Simulation summary

Crystal  Space group  System  Functional  Result
CoNiCu6  P3m1  -  SevenNet-l3i5 (machine-learned potential)  single-crystal elastic constant C44 43.38 GPa; Voigt-Reuss-Hill Poisson ratio ν_VRH 0.359; longitudinal wave velocity of the polycrystalline aggregate 5.142 km/s; transverse elastic wave velocity in the polycrystal 2.409 km/s; θ_D^el 356.9 K
CaIr2Ge2  I4/mmm  neutral Ar interstitial, 25-atom cell  mBEEF  density of states N(E) averaged over approximately E_F ± 0.4 eV 0.279 states/eV per atom
AlPtTi  P6_3/mmc, No. 194  Cd at the Al position, 1-in-12 replacement  PBEsol+DMFT  largest persistent d-electron local moment in the paramagnet 0.222 μ_B; largest instantaneous d-shell magnetic moment 1.638 μ_B
Co4RuZr5  P4/mmm, No. 123  -  r2SCAN meta-GGA  a 3.221 angstrom; lattice parameter c 16.10 angstrom; D_calc 7.885 g/cm^3; mean nearest-neighbour (NN) spacing 2.785 angstrom; minimum atomic pair distance r_min 2.781 angstrom